Computed values

Within r2SCAN+rVV10, SnS<sub>2</sub> [#122] is found to have a minimum Sn–S interatomic distance of 2.41 Å. Nb<sub>3</sub>NiAl<sub>3</sub>Ge<sub>2</sub> [#189] was studied in r2SCAN, where its minimum Ni–Al interatomic distance equals 2.41 Å, its minimum Al–Ge interatomic distance equals 2.57 Å and its minimum Nb–Ni interatomic distance equals 2.66 Å. Within r2SCAN+rVV10, C<sub>11</sub>H<sub>8</sub>Cl<sub>4</sub>N<sub>3</sub>ORe [#2] is found to have a minimum C–H interatomic distance of 1.08 Å, a closest N–N contact distance of 1.29 Å, a minimum C–N interatomic distance of 1.34 Å, a closest C–C contact distance of 1.38 Å, a minimum Re–O interatomic distance of 1.67 Å and a minimum C–Cl interatomic distance of 1.72 Å. Within r2SCAN, CoPtGe<sub>4</sub> [#166] is found to have a minimum Co–Ge interatomic distance of 2.39 Å and a minimum Pt–Ge interatomic distance of 2.56 Å. Within r2SCAN, Ca2Tc3O8 [C2/m] is found to have a minimum Tc–O interatomic distance of 1.96 Å and a minimum Ca–O interatomic distance of 2.28 Å. Within r2SCAN, SrCoNi<sub>2</sub> [#166] is found to have a minimum Co–Ni interatomic distance of 2.36 Å and a minimum Sr–Ni interatomic distance of 2.92 Å. Co<sub>4</sub>Zn<sub>9</sub> [#217] was studied in r2SCAN, where its closest Co–Co contact distance equals 2.38 Å, its minimum Co–Zn interatomic distance equals 2.49 Å and its closest Zn–Zn contact distance equals 2.55 Å. Within r2SCAN, Mg<sub>5</sub>Ag<sub>4</sub> [#193] is found to have a minimum Mg–Ag interatomic distance of 2.75 Å and a closest Mg–Mg contact distance of 2.88 Å. Within r2SCAN, Dion–Jacobson phase CsSr<sub>2</sub>Nb<sub>3</sub>O<sub>10</sub> is found to have a minimum Nb–O interatomic distance of 1.76 Å, a minimum Sr–O interatomic distance of 2.62 Å and a minimum Cs–O interatomic distance of 3.21 Å. TlRaIO6 [P312] was studied in r2SCAN, where its minimum I–O interatomic distance equals 1.90 Å, its minimum Tl–O interatomic distance equals 2.26 Å and its minimum Ra–O interatomic distance equals 2.78 Å. C13H8N3O7Re [P-1] was studied in r2SCAN+rVV10, where its minimum N–H interatomic distance equals 1.02 Å, its minimum O–H interatomic distance equals 1.03 Å, its minimum C–H interatomic distance equals 1.08 Å, its minimum C–O interatomic distance equals 1.15 Å, its minimum C–N interatomic distance equals 1.33 Å and its closest C–C contact distance equals 1.37 Å. Within r2SCAN+rVV10, C<sub>16</sub>H<sub>12</sub>CdO<sub>5</sub> [#13] is found to have a minimum H–O interatomic distance of 0.98 Å, a minimum H–C interatomic distance of 1.08 Å, a minimum C–O interatomic distance of 1.26 Å, a closest C–C contact distance of 1.34 Å and a minimum Cd–O interatomic distance of 2.23 Å. Within r2SCAN, Y2Pd3Ag2 [C2/m] is found to have a minimum Y–Pd interatomic distance of 2.83 Å and a minimum Pd–Ag interatomic distance of 2.93 Å. ZnInAlTeSe<sub>3</sub> [#1] was studied in r2SCAN+rVV10, where its minimum Al–Se interatomic distance equals 2.40 Å, its minimum Zn–Se interatomic distance equals 2.47 Å, its minimum In–Se interatomic distance equals 2.60 Å and its minimum Al–Te interatomic distance equals 2.62 Å. Within r2SCAN, SrSF [#12] is found to have a closest S–S contact distance of 2.10 Å and a minimum Sr–F interatomic distance of 2.48 Å. Within r2SCAN, LaVON<sub>2</sub> [#1] is found to have a minimum V–N interatomic distance of 1.69 Å, a minimum V–O interatomic distance of 1.86 Å and a minimum La–O interatomic distance of 2.41 Å. Ba2AcNpS6 [P21/c] was studied in r2SCAN+rVV10, where its minimum Np–S interatomic distance equals 2.60 Å, its minimum Ac–S interatomic distance equals 2.91 Å and its minimum Ba–S interatomic distance equals 3.13 Å. Eu<sub>3</sub>Ga<sub>5</sub> [#63] was studied in r2SCAN, where its closest Ga–Ga contact distance equals 2.65 Å and its minimum Eu–Ga interatomic distance equals 3.14 Å. Pt<sub>2</sub>Au<sub>7</sub> [#189] was studied in r2SCAN, where its minimum Pt–Au interatomic distance equals 2.75 Å and its closest Au–Au contact distance equals 2.81 Å. BaCu4Ga4 [I4/m] was studied in r2SCAN, where its minimum Cu–Ga interatomic distance equals 2.41 Å and its minimum Ba–Cu interatomic distance equals 3.26 Å. SrCu(CO<sub>3</sub>)<sub>2</sub> [#2] was studied in r2SCAN, where its minimum C–O interatomic distance equals 1.26 Å, its minimum Cu–O interatomic distance equals 1.94 Å and its minimum Sr–O interatomic distance equals 2.52 Å. Ca3Tl2Pb [Cmmm] was studied in r2SCAN, where its minimum Ca–Tl interatomic distance equals 3.30 Å and its minimum Ca–Pb interatomic distance equals 3.35 Å. Within r2SCAN, Ba2Pd4AgIn3 [P-4m2] is found to have a minimum Pd–In interatomic distance of 2.69 Å, a minimum Pd–Ag interatomic distance of 2.77 Å and a minimum Ba–Pd interatomic distance of 3.56 Å. VRhIrZn [#25] was studied in r2SCAN, where its minimum V–Ir interatomic distance equals 2.57 Å, its minimum V–Rh interatomic distance equals 2.59 Å and its minimum Rh–Zn interatomic distance equals 2.60 Å. Within r2SCAN, Na<sub>4</sub>CuPd<sub>3</sub>O<sub>8</sub> [#12] is found to have a minimum Cu–O interatomic distance of 1.97 Å, a minimum Pd–O interatomic distance of 2.01 Å and a minimum Na–O interatomic distance of 2.24 Å. Na<sub>2</sub>Mg<sub>2</sub>BiP [#99] was studied in r2SCAN, where its minimum Mg–P interatomic distance equals 2.66 Å, its minimum Mg–Bi interatomic distance equals 2.90 Å, its minimum Na–P interatomic distance equals 3.03 Å and its minimum Na–Bi interatomic distance equals 3.09 Å. monoclinic PrSc<sub>3</sub>(BO<sub>3</sub>)<sub>4</sub> was studied in r2SCAN, where its minimum B–O interatomic distance equals 1.37 Å, its minimum Sc–O interatomic distance equals 2.05 Å and its minimum Pr–O interatomic distance equals 2.45 Å. Sc<sub>3</sub>Ag<sub>8</sub> [#12] was studied in r2SCAN, where its closest Ag–Ag contact distance equals 2.88 Å and its minimum Sc–Ag interatomic distance equals 2.91 Å. Within r2SCAN, Ti<sub>10</sub>C<sub>9</sub> [#15] is found to have a minimum Ti–C interatomic distance of 2.04 Å. Within r2SCAN, Rb<sub>3</sub>K(SeO<sub>3</sub>)<sub>2</sub> [#164] is found to have a minimum Se–O interatomic distance of 1.69 Å, a minimum K–O interatomic distance of 2.65 Å and a minimum Rb–O interatomic distance of 2.92 Å. Within r2SCAN, La<sub>2</sub>Y<sub>4</sub>Sn<sub>3</sub>O<sub>2</sub> [#139] is found to have a minimum Y–O interatomic distance of 2.36 Å, a minimum La–O interatomic distance of 2.67 Å and a minimum Y–Sn interatomic distance of 3.14 Å. MgNb<sub>4</sub>VO<sub>12</sub> [#1] was studied in r2SCAN+U, where its minimum Nb–O interatomic distance equals 1.81 Å, its minimum Mg–O interatomic distance equals 2.03 Å and its minimum V–O interatomic distance equals 2.07 Å.